crystal, symmetry, method, remark, formation energy [eV per atom]
ordered Al₀.₆In₀.₂Ga₀.₂P₀.₆As₀.₄, Pm, MACE-MPA-0 (machine-learned potential), -, -0.45
MgTaNbO6, P-421m, SevenNet-l3i5 (machine-learned potential), -, -2.73
ordered In₀.₇₅Ga₀.₂₅Sb₀.₇₅P₀.₂₅, Pm, WC, doubtful: it includes the strain energy of another functional's geometry, -0.07
CoNi4Si10, C2/m, DFT-PBE, -, -0.39
NiIn2, I4/mcm, DFT-PBE, doubtful: it includes the strain energy of another functional's geometry, -0.10
ordered Si₀.₂₅Ge₀.₇₅O₂, P3m1, DFT (LDA), doubtful: it includes the strain energy of another functional's geometry, -2.06
TiNbN₂, P6̄m2, PW91, doubtful: it includes the strain energy of another functional's geometry, -1.65
ordered Hf₀.₆Zr₀.₄S₂, C2/m, DFT (LDA), doubtful: it includes the strain energy of another functional's geometry, -1.68